First-principles data

The point defect Sb_S in TaRb₂SCl₅ (space group I4mm, tetragonal) (substituted fraction x = 1/4) was studied in r²SCAN, where its total spin moment per cell equals 1 μ_B and its maximum local spin moment equals 0.382 μ_B.